DFT results

Formula  System  Theory  Remark  Bulk-referenced ionization potential on the side with the higher vacuum level [eV]  IP (bulk VBM, lower-vacuum-level side) [eV]
free-standing (001) slab of tetragonal (P42/nmc) Hf0.5Zr0.5O2 with 2 cation layers  indexed using lattice parameters 3.6, 3.6 and 5.2 Å, alternating planes of hafnium and zirconium, uptake of 2 H2O per 26 Å² cell on each face  r²SCAN+rVV10  the same calculation in HSE06 missed its lab check; it may have no barrier to the lower form; sensitive to the arrangement of H; only metastable; the k-mesh can miss a band edge  5.97  5.46